{"formula": "ordered Hf0.75Zr0.25O2", "sg": "Pmm2", "xc": "GGA-PBEsol", "unit-cell parameter a [Å]": 3.572, "b-axis lattice constant [Å]": 7.142, "c [Å]": 5.169, "crystal density [g/cc]": 9.504, "mean nearest-neighbour (NN) spacing [Å]": 2.064, "shortest Zr–neighbor distance in the first coordination shell [Å]": 2.069}